Simulation summary

We ran LAK on r2SCAN geometries on a Zn atom (bonded to 3 O and 1 H; to 4 O without the defect; 1.72 Å from the defect) at an O vacancy holding one H (charge -1; as H on metal; the missing O was bonded to 2 In and 2 Zn; nearest metals In at 1.7 Å, In at 2.0 Å, Zn at 2.3 Å, Zn at 2.9 Å and Ga at 3.6 Å) in amorphous In-Ga-Zn oxide (In:Ga:Zn = 5:1:3) (remark: such values missed their lab check; a learned potential made the glass; it may ionize in a larger cell; metals trap two of the electrons, and in HSE06 such forms are almost never as stable as charge +1) and found that its ⁶⁷Zn quadrupolar coupling constant C_Q is -35.8 MHz.

When Fe3 adsorbed on single-layer 1T-SnS$_2$ (lowest-energy isomer located, incl. any surface reaction) is calculated with rev-vdW-DF2 (remark: the same calculation in r2SCAN+rVV10 missed its lab check; an atom lies within the surface; it reacts with the surface, and a lower structure may well be missing), the E$_b$ = [n E$_{adatom}$/slab − E$_{cluster}$/slab − (n − 1) E$_{slab}$]/n is 0.48 eV, the formation energy per atom with respect to bulk metal is 0.40 eV and the average binding energy per atom of the supported cluster, free-atom reference (positive = bound) is 4.64 eV.

We ran rev-vdW-DF2 on SiI$_2$* on Mo$_3$Si(110) (Si-terminated) with 4.4 Cl per nm² pre-adsorbed (slab cell with a surface area of 1.35 nm²) (remark: this method missed its lab check on clean surfaces; an adsorbed state may be short-lived) and found that its ΔE$_{ads}$ relative to the clean surface (positive = weaker adsorption) is 0.06 eV.

When gaseous Ta(OEt)4 (name: tetraethoxotantalum) is calculated with binary-encounter-Bethe (BEB) theory on G0W0 levels//ωB97X-D3(BJ) (remark: not checked against measurements), the total electron-impact ionization cross section at 8 eV is 0.314 Å², the total electron-impact ionization cross section at 10 eV is 0.659 Å², the total electron-impact ionization cross section at 12 eV is 1.93 Å², the total electron-impact ionization cross section at 15 eV is 5.29 Å², the total electron-impact ionization cross section at 20 eV is 13.1 Å² and the total electron-impact ionization cross section at 30 eV is 24.6 Å².

When an interface-adjacent H interstitial in the Al$_2$O$_3$/Al$_{0.25}$Ga$_{0.75}$N(0001) heterostructure (interface 1: amorphous Al$_2$O$_3$ on the (0001) Ga-terminated face of Al$_{0.25}$Ga$_{0.75}$N, site 4.8 Å into the Al$_2$O$_3$, bonded to 1 O at q = +1, to 1 Al at q = -1) is calculated with HISS (remark: one site in one model; a metastable level in HSE06; the H stays a proton, with its electrons on the stack's own atoms; the same calculation in HSE06 missed its lab check), the 0/-1 trap level above the Al$_{0.25}$Ga$_{0.75}$N valence band edge is 2.19 eV.

We ran HSE06-D3(BJ)//r2SCAN+rVV10 with a CCSD(T) cluster correction on the etch step (*O)3SiF + HCl(g) + NH3(g) → (*O)2SiClF + *OH + NH3(g) (HCl breaking the Si-O back bond, with NH3 as the proton's relay) on α-cristobalite SiO$_2$(101) surface with 4.9 single silanols/nm² (A$_{cell}$ = 1.63 nm²) (remark: r2SCAN+rVV10 missed its lab check on barriers; a better way to the gas may need less; a higher saddle may lie on the way; a proton is already shared or passed in the adsorbed state; the saddle covers only a later part of the step) and found that its overall E$_a$ (max. rise from any state to a later one, incl. desorption) is 2.64 eV.

We ran HISS on H interstitial in amorphous SnO$_2$ (E$_F$ = E$_{CBM}$, μ = ½E(H$_2$)) (remark: a learned potential made the glass; not checked against measurements) and found that its standard deviation among samples of the formation energy at the energetically most favorable site, charge +1 is 0.15 eV and its standard deviation across samples of the formation energy at the most stable site in charge state -1 (hydride only for charge -1) is 0.34 eV.

We ran r2SCAN+rVV10//rev-vdW-DF2 on CCO(ads) on Rh(100) (remark: the same calculation in rev-vdW-DF2 missed its lab check) and found that its E$_f$ [CH$_4$(g)/H$_2$O(g)/H$_2$(g) reference] is 2.63 eV.

We ran r²SCAN on Cl substituting for Si at the Σ3 (112)[1-10] symmetric tilt grain boundary in fluorite CoSi2 (substituting on the most compressed Si site, one solute atom per 1.04 nm²) (remark: not checked against measurements) and found that its segregation energy from substitutional solution in the CoSi$_2$ bulk (negative when the solute is bound) is -0.32 eV.

When gaseous SeMe(tBu) (name: (tert-butyl)(methyl)selenium) is calculated with CCSD(T)//ωB97X-D3(BJ), the vertical ionization energy is 8.11 eV.

When the aqueous cleavage of the Si-Si bond of Si(OH)3-SiH(SiH3)2 (a cluster model of silicon) by HF (3 further explicit waters, etchant at 1 mol/L, associative path) is calculated with LC-ωPBE-D3(BJ)/SMD//B3LYP-D4 (remark: this method missed its lab check; in ωB97M-V/SMD it lies below a neighboring minimum, so is no barrier from that side), the free energy of the H-transfer transition state TS3 relative to the isolated reactants at 25 °C is 49.6 kJ mol⁻¹.

We ran r2SCAN+rVV10 on an O atom (in C5H2F6O2; bonded to H and C; accepting an H bond from N, donating an H bond to O) of reacted hexafluoroacetylacetone (enol) (inserted into a surface Si-Si bond) on Si(100)-(2×1), with one NH2 and one H on each dimer, and every NH2 on the same side of the row (coverage 0.85 per nm²) (remark: other products may be lower) and found that its O–H bond length is 0.98 Å, its O–C bond length is 1.35 Å, its H···acceptor distance of the hydrogen bond accepted from N is 2.10 Å, its H···acceptor distance of the hydrogen bond donated to O is 1.80 Å and its height above the topmost non-hydrogen atom of the adsorbate-free surface is 1.7 Å.

When the S–vacancy complex (SAs–VGa) in zinc-blende GaAs (charge 0, spin 1, about Cs symmetry, nucleus: As with 3 Ga at 2.44 to 2.47 Å, 3.61 Å from the atom with the most spin) is calculated with PBEsol on HSE06 geometries (remark: the ground state is unsure; the isotropic part lacks core polarization; in a test radical the isotropic part was over 25% off the all-electron value), the A$_{iso}$(⁷⁵As) is 139 MHz and the ⁷⁵As dipolar hyperfine coupling A$_{dip}$ (A∥ = A$_{iso}$ + 2A_dip) is 22.1 MHz.

We ran r²SCAN on a Zn atom (bonded to 4 O at 1.95 to 2.02 Å) in amorphous In-Zn-O with In:Zn = 1:2 (pristine structure from quench run 6) (remark: such values missed their lab check; a learned potential made the glass) and found that its ⁶⁷Zn quadrupolar coupling constant C_Q is -15.7 MHz and its quadrupolar asymmetry parameter η$_Q$ is 0.17.

When the elementary step CHCHC(C)CHCH* → CHCHCCHCH* + C* on the Si-terminated HfSi(210) slab (lattice axes b < c < a) is calculated with harmonic transition-state theory on RPBE//rev-vdW-DF2 (remark: the surface itself rearranges), the log10 of the forward rate constant in s⁻¹ at 200 °C is 3.6, the log10 of the forward rate constant in s⁻¹ at 300 °C is 5.3, the log10 of the forward rate constant in s⁻¹ at 400 °C is 6.5 and the log10 of the reverse reaction rate per site in s⁻¹ at unit coverages and 300 °C is 7.7.

We ran PBEsol ΔSCF on r2SCAN geometries on the Y–H complex (Y$_{\mathrm{Al}}$–H$_{\mathrm{i}}$) in 2H-AlN (charge -1, atom: Al with 1 H at 1.76 Å and 4 N at 1.88 to 1.96 Å, 1.8 Å from the defect) (remark: such values missed their lab check, which had only other elements) and found that its ΔE$_B$(Al 2p) relative to the perfect crystal is -0.80 eV.

We ran DD-r2SCAN on a Re dopant on a Ti site (ReTi) in rutile TiO$_2$ [P4$_2$/mnm] (total magnetic moment 3 μB for q = 0 and 4 μB for q = -1) (remark: the spin is unsure; depends on the cell's size; such values missed their lab check) and found that its relaxation energy in charge state 0, from the equilibrium geometry of charge state -1 is 0.80 eV, its Huang–Rhys factor S for relaxation in charge state 0 from the geometry of charge state -1 is 17, its effective mode energy in charge state 0, one-dimensional 0/-1 configuration coordinate is 40 meV and its effective mode energy in charge state -1, one-dimensional 0/-1 configuration coordinate is 34 meV.

When a layer of O atoms on the Al/Cu-terminated (001) facet of η2-CuAl (lattice axes ordered b < c < a) (slab cell with a surface area of 1.23 nm²) is calculated with rev-vdW-DF2 (remark: the surface itself rearranges; at best metastable in rev-vdW-DF2; lies above a mixture of thinner and denser layers in rev-vdW-DF2), the eΦ at an adsorbate coverage of 6.5 per nm² is 5.24 eV and the q$_{Bader}$ per adsorbate (average, 6.5 nm⁻²) is -1.64 e.

When a C atom (bonded to 4 C; one of 2 alike) of intact adsorbed 2,2,6,6-tetramethyl-3,5-heptanedione (enol) on Al$_2$O$_3$ (amorphous, 7.2 surface OH per nm²) (surface coverage 0.45 nm⁻²) is calculated with r2SCAN ΔSCF on r2SCAN+rVV10 geometries (remark: its lab check passed, but had no case like this; one small patch, and a learned potential made the glass; the surface is metastable, as it has a lower form), the C 1s BE (vs. E$_{vac}$ of the adsorbate-free surface, one-point calibration to experiment) is 290.78 eV.

When the Lu–Li complex (Lu$_{\mathrm{Hf}}$–Li$_{\mathrm{i}}$) in baddeleyite-type HfO$_2$ (charge 0, atom: O with 1 Li at 1.81 Å, 2 Hf at 2.05 to 2.12 Å and 1 Lu at 2.21 Å, 1.8 Å from the defect) is calculated with r2SCAN ΔSCF (remark: such values missed their lab check), the ΔE$_B$(O 1s) relative to the same site in the perfect lattice is -0.04 eV, the O 1s core-level shift with respect to the site-averaged pristine bulk value is -0.29 eV, the initial-state contribution to the O 1s core-level shift relative to the same site in the perfect crystal is -0.17 eV and the screening contribution to the O 1s binding-energy shift with respect to the corresponding site in the pristine crystal is 0.13 eV.

We ran r²SCAN on substitutional Mo on the Al sublattice at the L12 Al$_3$Sc Σ11[1-10](113) STGB (solute concentration at the boundary of 1 atom/1.11 nm²) (remark: not checked against measurements) and found that its solute binding energy at the most stable site relative to a substitutional site in bulk Al$_3$Sc, negative if bound is -0.15 eV.

We ran BEEF-vdW on rev-vdW-DF2 geometries on an ordered monolayer of the amine C6H7N (R-NH2 → RNH2*, R = phenyl) on clean (100) facet of ZrN (3.18 molecules/nm², 1 per cell) (remark: this kind of calculation missed its lab check; such changes were mostly too negative) and found that its work-function modification Δϕ due to the coating is -0.46 eV.

When the C-for-Si substitution in the near-interface region of the SiO$_2$/4H-SiC(1-100) stack (4H-SiC side of interface 2, 0.3 Å deep, C_3O_1 site) is calculated with HSE06 (remark: one site in one model; one charge is only metastable; this method missed its lab check), the fixed-geometry -2 → -1 level above the valence-band edge of 4H-SiC is 2.55 eV, the Franck-Condon shift in the final state of the -2 → -1 charge transition is 0.94 eV and the configuration coordinate displacement ΔQ for the -1/-2 transition is 1.7 amu^½ Å.

When a C dopant on an O site (CO) in bixbyite In$_2$O$_3$ [Ia-3] (total magnetic moment 1 μB for q = +3 and 0 μB for q = +2) is calculated with HISS (remark: it has rearranged away from the named sites; a lower state was found; one charge is never the lowest (negative U); such barriers missed their lab check, and real ones can be far lower), the Marcus barrier for electron capture in charge state +3 is 0.03 eV.